Calculated properties

- gaseous cyclohexanone: G0W0@ωB97X-D3(BJ)//ωB97X-D3(BJ) (remark: not checked against measurements) BE of occupied level 15 (levels counted from the highest, degeneracies grouped) 20.8 eV, BE of occupied level 16 (levels counted from the highest, degeneracies grouped) 23.4 eV, BE of occupied level 17 (levels counted from the highest, degeneracies grouped) 24.3 eV, BE of occupied level 18 (levels counted from the highest, degeneracies grouped) 26.4 eV, BE of occupied level 19 (levels counted from the highest, degeneracies grouped) 31.8 eV